Computed values

When Mg2Cd2OF6 [#227] is calculated with r2SCAN+rVV10, the crystal density is 5.16 g/cm^3, the decomposition energy (negative if stable) is -24 meV/atom and the E_coh is 4.37 eV per atom. We ran r2SCAN on LaZrO3 [#62] and found that its crystal density is 6.55 g/cm^3, its decomposition energy (negative if stable) is 134 meV/atom and its E_coh is 7.09 eV per atom. When BiInS [#12] is calculated with optB86b-vdW, the crystal density is 6.70 g/cm^3 and the decomposition energy (negative if stable) is 51 meV/atom. We ran r2SCAN on TiNb3In10 [#38] and found that its crystal density is 8.09 g/cm^3, its decomposition energy (negative if stable) is -2 meV/atom, its E_coh is 3.59 eV per atom and its N(E_F) is 0.49 per eV per atom. We ran r2SCAN on Ho5Pt3 [#193] and found that its crystal density is 12.70 g/cm^3, its decomposition energy (negative if stable) is 34 meV/atom and its N(E_F) is 0.83 per eV per atom. We ran r2SCAN on SrB3O5F [#4] and found that its crystal density is 4.05 g/cm^3, its decomposition energy (negative if stable) is 4 meV/atom and its E_coh is 6.52 eV per atom. We ran r2SCAN+rVV10 on GdBi17Sb6Se36 [#6] and found that its crystal density is 6.94 g/cm^3, its decomposition energy (negative if stable) is 30 meV/atom and its E_coh is 3.14 eV per atom. When Ni(NO3)2 [#148] is calculated with r2SCAN+U+rVV10, the crystal density is 2.89 g/cm^3 and the decomposition energy (negative if stable) is 113 meV/atom. We ran r2SCAN on Mn5Ge [#65] and found that its crystal density is 6.90 g/cm^3, its decomposition energy (negative if stable) is 23 meV/atom, its E_coh is 3.42 eV per atom and its N(E_F) is 0.66 per eV per atom. We ran r2SCAN on SmHf2Rh3 [#123] and found that its crystal density is 12.16 g/cm^3, its decomposition energy (negative if stable) is 4 meV/atom and its N(E_F) is 0.80 per eV per atom. Experiment gives CrB2 (P6/mmm) a density of 5.2 g/cm³ (theoretical density). We ran r2SCAN on CrB2 [P63/mmc] and found that its crystal density is 5.26 g/cm^3, its decomposition energy (negative if stable) is 11 meV/atom, its E_coh is 5.63 eV per atom and its N(E_F) is 0.31 per eV per atom. We ran r2SCAN on KHf4Nb2N9 [#10] and found that its crystal density is 7.92 g/cm^3, its decomposition energy (negative if stable) is 74 meV/atom and its E_coh is 6.59 eV per atom. When CrZr6Br12 [#148] is calculated with r2SCAN, the crystal density is 4.67 g/cm^3, the decomposition energy (negative if stable) is 0 meV/atom and the E_coh is 4.24 eV per atom. We ran r2SCAN on La3YRu6Os2 [#166] and found that its crystal density is 11.03 g/cm^3, its decomposition energy (negative if stable) is 55 meV/atom, its E_coh is 5.98 eV per atom and its N(E_F) is 0.96 per eV per atom. In experiments on Al2TiO5 (Cmcm), the density is 3.67 g/cm³ (orthorhombic, 298 K). We ran r2SCAN on beta-Al2TiO5 [#63] and found that its crystal density is 3.72 g/cm^3, its decomposition energy (negative if stable) is 23 meV/atom and its E_coh is 6.55 eV per atom. We ran r2SCAN on Mg3Be8Al6Ge2N16 [#12] and found that its crystal density is 3.52 g/cm^3, its decomposition energy (negative if stable) is 113 meV/atom and its E_coh is 5.18 eV per atom. When Pd3PtGa2Al3 [#160] is calculated with r2SCAN, the crystal density is 8.86 g/cm^3, the decomposition energy (negative if stable) is 58 meV/atom, the E_coh is 4.60 eV per atom and the N(E_F) is 0.32 per eV per atom. When HfMn26Co27 [#221] is calculated with r2SCAN, the crystal density is 8.45 g/cm^3, the decomposition energy (negative if stable) is 71 meV/atom, the E_coh is 4.17 eV per atom and the N(E_F) is 0.76 per eV per atom. We ran r2SCAN on Y2NiOs3Si4 [#115] and found that its crystal density is 9.40 g/cm^3, its decomposition energy (negative if stable) is 18 meV/atom, its E_coh is 6.38 eV per atom and its N(E_F) is 0.45 per eV per atom. When Th2CuAu3 [#191] is calculated with r2SCAN, the crystal density is 14.03 g/cm^3, the decomposition energy (negative if stable) is 5 meV/atom, the E_coh is 4.99 eV per atom and the N(E_F) is 0.49 per eV per atom. When Ti2Mo3N6 [#193] is calculated with r2SCAN, the crystal density is 6.95 g/cm^3, the decomposition energy (negative if stable) is 11 meV/atom, the E_coh is 6.08 eV per atom and the N(E_F) is 0.53 per eV per atom. We ran r2SCAN on TiTaMo [I4mm] and found that its crystal density is 10.75 g/cm^3, its decomposition energy (negative if stable) is 65 meV/atom, its E_coh is 6.16 eV per atom and its N(E_F) is 1.36 per eV per atom. We ran r2SCAN+rVV10 on CrWO6 [#14] and found that its crystal density is 5.21 g/cm^3, its decomposition energy (negative if stable) is 57 meV/atom and its E_coh is 5.61 eV per atom. When MgGa2Se4 [Pbam] is calculated with r2SCAN+rVV10, the crystal density is 4.66 g/cm^3 and the E_coh is 3.53 eV per atom. We ran r2SCAN on HfHg [#123] and found that its crystal density is 14.50 g/cm^3, its decomposition energy (negative if stable) is 48 meV/atom, its E_coh is 3.49 eV per atom and its N(E_F) is 0.66 per eV per atom. When SrCaSi [#62] is calculated with r2SCAN, the crystal density is 2.85 g/cm^3, the decomposition energy (negative if stable) is -20 meV/atom and the E_coh is 3.40 eV per atom. When SrLa2Cu2O7 [#139] is calculated with r2SCAN, the crystal density is 6.68 g/cm^3, the decomposition energy (negative if stable) is 13 meV/atom and the E_coh is 5.50 eV per atom. When K3InS3 [C2/m] is calculated with r2SCAN, the crystal density is 2.52 g/cm^3, the decomposition energy (negative if stable) is -28 meV/atom and the E_coh is 3.25 eV per atom. When Y2AuAl [#225] is calculated with r2SCAN, the crystal density is 7.03 g/cm^3, the E_coh is 4.44 eV per atom and the N(E_F) is 0.528 per eV per atom. When NdCu3Ni4O12 [#71] is calculated with r2SCAN, the crystal density is 6.32 g/cm^3, the decomposition energy (negative if stable) is 114 meV/atom and the N(E_F) is 0.27 per eV per atom. When HfTi2Hg2C2 [#166] is calculated with r2SCAN, the crystal density is 10.93 g/cm^3, the decomposition energy (negative if stable) is -8 meV/atom, the E_coh is 5.27 eV per atom and the N(E_F) is 0.26 per eV per atom. As measured, Al4GeO8 (phase not stated) has a density of 3.63 g/cm³. We ran r2SCAN on Al4GeO8 [#12] and found that its crystal density is 3.99 g/cm^3, its decomposition energy (negative if stable) is 16 meV/atom and its E_coh is 6.11 eV per atom.